First-principles data

At the GGA-PBEsol level, ordered Ta0.75Nb0.25P (No. 5) (remark: doubtful: it includes the strain energy of another functional's geometry) shows an energy of mixing from NbP and TaP in the I41md structure of -1.345 meV/atom.
According to HSE06 hybrid DFT, ordered Ta0.5Nb0.5P (No. 7) (remark: doubtful: it includes the strain energy of another functional's geometry) has an energy of mixing from NbP and TaP in the I41md structure of -1.937 meV/atom.
At the HSE06 hybrid DFT level, ordered Ta0.25Nb0.75P (No. 5) (remark: doubtful: it includes the strain energy of another functional's geometry) shows an energy of mixing from NbP and TaP in the I41md structure of -0.961 meV/atom.